Calculated properties

Cmcm Ta3N5(110) on Fd-3m CoAl2O4(111)
functional: r²SCAN+rVV10
ideal work of separation: 1.50 J m⁻²
shortest nearest-neighbor distance across the interface: 1.90 Å
potential step due to the interface dipole: -1.19 eV